Simulation summary

hydroxylated anatase TiO2(001), with 4.7 terminal OH per nm², reaction O-H* + TiCp(OMe)3 → O-Ti(C5H5)(OMe)2* + MeOH (first ligand exchange), 1.28 nm² cell by r²SCAN+rVV10 → d_Ti-O (new bond, final state) 1.98 angstrom